DFT results

Crystal	Space group	Case	Method	Remark	Result
beta-Si3N4	P6_3/m, #176	osmium atom occupying a silicon lattice site, charge +1, spin 1/2, about Cs symmetry, nucleus: Os with 4 N at 1.84 to 1.96 Å, part of the defect and with the most spin	DD-PBE0 on HSE06 geometries	transition-metal guests' couplings missed their lab check; much of the isotropic part may be the PAW potential's error; the PAW potential made test molecules' isotropic parts too large; the orbital term is left out, and may be large; the isotropic part lacks core polarization	isotropic hyperfine interaction constant for the osmium-189 nucleus -295 MHz
uncovered (110) surface of GeO2 with the rutile structure	-	ordered monolayer of the sulfonic acid C6H6O3S (R-SO3H → RSO3* + H*, R = phenyl, H* on a surface anion), molecular coverage 2.8 nm⁻², 1 per periodic cell	optB88-vdW on rev-vdW-DF2 geometries	not checked against measurements; sensitive to the slab's thickness	per-molecule reaction energy ΔEr (from the uncoated surface and gaseous reactant, ΔEr < 0 favorable) -2.81 eV
monoclinic ScAl7N8	Cm, #8	vanadium atom occupying an aluminum lattice site, chemically ordered alloy, 2a site, 4 N neighbors, mean bond length 1.91 Å	HSE06 hybrid DFT	less sure for a partly filled d or f shell; a charge may not be stable; the host's gap may be too narrow; this method missed its lab check	transition level ε(-/2-) measured from the VBM 5.16 eV; transition level ε(-/2-) measured down from the CBM 0.18 eV
amorphous multicomponent oxide with In, Ga and Zn cations in a mole ratio of 10:1:1	-	In atom (neighbours O at 2.01, 2.05, 2.09 and 2.09 Å; nearest metal In at 3.27 Å; 6.77 Å from the defect) at an O vacancy holding one H (charge 0; as H on metal; the missing O was bonded to 2 In and 1 Ga; nearest metals Ga at 2.1 Å, In at 2.4 Å, In at 2.8 Å, In at 3.2 Å and In at 3.5 Å)	r2SCAN meta-GGA	not checked against measurements; a learned potential made the glass; it may ionize in a larger cell; this method's Ga and In couplings were 30 to 70% too small in two measured radicals; the isotropic part lacks core polarization; this form is never the stable one in HSE06	¹¹⁵In isotropic hyperfine coupling constant 172 MHz; principal hyperfine parameter Aii of ¹¹⁵In (smallest in magnitude) 167 MHz; middle eigenvalue of the In-115 hyperfine matrix (ordered by magnitude) 168 MHz; ¹¹⁵In HFCC (largest-magnitude principal component) 181 MHz